Crystal  Symmetry  System  Theory  Remark  Result
Na16PdO7  Fm-3m  gap: G0W0  the Bethe-Salpeter equation (on r2SCAN's bands)  -  Bethe-Salpeter binding energy E<sub>b</sub> of the first singlet exciton 0.610 eV; total oscillator strength per unit volume of the lowest-energy bright exciton 3.24 per nm³; polarization-maximized oscillator strength of the lowest bright excitonic transition 3.2 per nm³; singlet–triplet energy gap ΔE<sub>ST</sub> 573.5 meV
Hg<sub>3</sub>TeS<sub>2</sub>  Imm2  temperature: 300  a constant relaxation time in r2SCAN with spin-orbit coupling  -  undoped Seebeck coefficient at 300 K -21 μV/K
Li<sub>3</sub>BaZn  R-3m  -  r²SCAN  -  cell volume per atom 27.1 Å³ per atom
Li<sub>2</sub>IrSn  F-43m  -  r²SCAN  -  mass per unit volume 8.89 g/cc; cohesion energy 3.81 eV atom⁻¹; total DOS at the Fermi energy 0.37 per eV per atom
CaMn5As4  P-3m1  -  r²SCAN  -  maximum local moment m<sub>max</sub> 4.36 μB; magnetisation μ<sub>0M</sub> 0.00 T; energy by which FM order is favored over the best competing order -343 meV per magnetic atom
CaAu2  Imma  -  r2SCAN+rVV10  -  solar-weighted absorptance of a planar surface 40 %; −ε′/ε″ (633 nm) 0.11; optical reflectivity at a wavelength of 633 nm 49 %
CsBi(IO<sub>3</sub>)<sub>4</sub>  Cc  -  r2SCAN+rVV10  -  ΔH<sub>f</sub> -0.70 eV atom⁻¹
Ca<sub>2</sub>ScSbO<sub>6</sub>  P2<sub>1</sub>/c  -  r²SCAN  without LO-TO splitting  highest Γ-point phonon frequency 750 1/cm